{"formula": "Li-Ba-Bi compound LiBaBi", "sg": "#194", "xc": "DFT (PBEsol)", "C13 [GPa]": 19.16, "C33 [GPa]": 39.31, "C44 [GPa]": 25.99, "Poisson's ratio (Voigt–Reuss–Hill average)": 0.193, "polycrystalline longitudinal elastic wave velocity vl [km/s]": 3.152, "transverse sound velocity vt of the polycrystalline aggregate [km/s]": 1.944}
{"formula": "Ag-Ta-W compound AgTaW2", "sg": "#35", "xc": "PET-OMat-S (machine-learned potential)", "lowest zone-center optical phonon frequency (negative if imaginary) [cm-1]": 25.95}